DFT results

Ti (titanium) (No. 194), interstitial fluorine (Fᵢ) diffusion, rate-limiting transition state for 3D diffusion, F adjacent to 4 Ti by DFT-r2SCAN => shortest fluorine-titanium distance 1.99 Å, F offset from the nearest ideal Ti position 1.66 Å, jump length of F 2.05 Å
Ti₂N (dititanium nitride) (No. 136), interstitial fluorine (Fᵢ) diffusion, at the highest-energy saddle point for 3D diffusion, F coordinated by 4 Ti and 3 N by DFT-r2SCAN => shortest fluorine-titanium distance 1.91 Å, shortest fluorine-nitrogen distance 2.27 Å, F offset from the nearest ideal Ti position 1.68 Å, jump length of F 1.77 Å
TiSi (titanium monosilicide) (No. 62), Fᵢ defect, energetically preferred site, F with 4 Ti and 4 Si neighbors by DFT-r2SCAN => shortest fluorine-titanium distance 2.10 Å, shortest fluorine-silicon distance 2.51 Å, F offset from the nearest ideal Ti position 2.03 Å